Computed values

Formula & Space group & Theory & Remark & Result \\
\hline
hexagonal As1 Be1 Li1 & P6₃mc & PET-OMAD-S (machine-learned potential) & - & elastic constant C44 61.08 GPa; Poisson's ratio νH in the Hill approximation 0.157; polycrystalline longitudinal sound velocity 6.200 km/s; S-wave velocity of the polycrystalline material 3.953 km/s; θD from elastic constants 547.6 K \\
orthorhombic Ba2 O5 Rb1 Ta1 & Immm & GGA-PBEsol & doubtful: two programs disagree under PBEsol & effective mass of electrons 1.53 m_e \\